First-principles data

compound & symmetry & case & theory & remark & result \\
\hline
tetragonal HfGeO$_{4}$ & P$\bar{4}$2$_{1}$m, tetragonal & - & PBEsol & - & elastic constant C13 152.8 GPa; elastic constant C33 470.8 GPa; elastic constant C44 114.5 GPa; Poisson's ratio (Hill average) 0.279; longitudinal speed of sound in a polycrystal 6.814 km/s; transverse speed of sound in a polycrystal 3.774 km/s \\
monoclinic La$_{2}$Ni$_{2}$O$_{5}$ & C2/c, monoclinic & - & PBEsol & doubtful & formation energy -2.27 eV per atom \\
Sr6ZnBi2 & P-62m & (10-10) surface, 7.6 Å film & PBEsol & doubtful & density of states within about 0.2 eV of the Fermi level 0.569 states/eV per atom \\
Sc2InN3 & C2/c & neutral Sc vacancy (site 2 of 2), 36-atom cell, from the pure elements & LDA & doubtful: it includes the strain energy of another functional's geometry & formation energy 9.65 eV \\
tetragonal PdZn$_{3}$ & I4/mmm, tetragonal & - & LDA & - & density of states within about 0.2 eV of the Fermi level 0.221 states/eV per atom; mean Fermi velocity 10.50 10⁵ m/s \\
trigonal CaPtSn & P31m, trigonal & neutral vacant Pt site (next to 6 Ca and 3 Sn), 27-atom cell & r²SCAN & - & density of states within about 0.4 eV of the Fermi level 0.447 states/eV per atom \\
trigonal Mo$_{2}$Se$_{3}$Te & P3m1, trigonal & In incorporated on the Mo sublattice (next to 3 Se and 3 Te), 1 in 8 & LDA & doubtful: it includes the strain energy of another functional's geometry & substitution energy 3.49 eV \\
LiBa2AgP2 & P-6m2 & (11-20) surface, 4.4 Å film & PBEsol & - & surface energy 0.65 J/m² \\
SrAl & R-3m & (11-20) surface, 6.7 Å film & HSE06 & doubtful: it includes the strain energy of another functional's geometry & surface energy 0.69 J/m² \\
FePd$_{5}$ & - & slab model of the (010) surface, about 11 Å thick, with Cu for the outermost Pd & HSE03 & - & density of states within about 0.2 eV of the Fermi level 0.294 states/eV per atom; spin polarisation near the Fermi level -22.14 %; largest spin moment on one atom 3.545 μB \\
(10$\bar{1}$0)-oriented hexagonal IrCu$_{3}$ surface & P6$_{3}$/mmc, hexagonal & 13.4 Å film & r2SCAN+D3(BJ) & - & density of states within about 0.2 eV of the Fermi level 0.918 states/eV per atom \\
orthorhombic InGaBP$_{3}$ & Imm2, orthorhombic & - & r²SCAN & - & lattice constant a 3.682 Å; lattice constant b 3.684 Å; lattice constant c 16.57 Å \\
monoclinic Ba$_{6}$O$_{5}$F & C2/m, monoclinic & - & r2SCAN+D3(BJ) & - & density of states within about 0.4 eV of the Fermi level 0.181 states/eV per atom \\
TiZnBi & - & slab model of the (001) surface, about 14 Å thick ({001} on the underlying tetragonal axes), with As for the outermost Bi & SOGGA & - & work function 3.96 eV \\
orthorhombic TlP$_{5}$ & Pmc2$_{1}$, orthorhombic & Si incorporated on the P sublattice (site 4 of 8), 1 in 20 & HSE06 & - & computed widest gap near the Fermi level 0.496 eV; computed gap between filled and empty levels 0.000 eV \\
tetragonal Na$_{2}$CdSnS$_{4}$ & I$\bar{4}$, tetragonal & Li incorporated on the Na sublattice (site 2 of 2), 1 in 8 & SevenNet-0 (machine-learned potential) & - & substitution energy -0.01 eV \\